| Crystal | Method | Result |
|---|---|---|
| oxygen adsorbed on a single atomic layer of rhenium on palladium (111) subjected to -4.9% strain | r²SCAN (VASP, four layers) | O chemisorption energy at 1/4 ML -3.27 eV; differential O chemisorption energy (1/4 → 1/2 ML) -3.09 eV; ΔE<sub>ads</sub>(O, 1/2 → 1 ML) -2.77 eV; ΔΦ at 1/4 ML 0.03 eV; perpendicular O vibrational frequency at 1/4 ML 596 cm^-1 |
| Σ7(0001) twist grain boundary in ruthenium | r²SCAN | grain boundary energy per unit area 1.18 J/m²; excess volume V<sub>ex</sub> 0.120 Å; RA 0.615 fΩ m² |
| C-doped Ru (10-11) GB (substitutional, tight site) | PET-MAD (a learned potential) | per-defect segregation energy 0.0304 eV; excess volume V<sub>ex</sub> 0.546 Å |
| Se for Si in the film (site 15, with 7 Ti and 1 Si as neighbours) at a contact of amorphous Ti0.50Si0.50 on Si, wide sample 6 | r²SCAN (VASP, relaxed) | E<sub>seg</sub> relative to the bulk -1.99 eV; change in electron barrier height (ΔΦ<sub>B</sub>,n) 0.017 eV; volume increase due to the dopant 2.49 Å3 |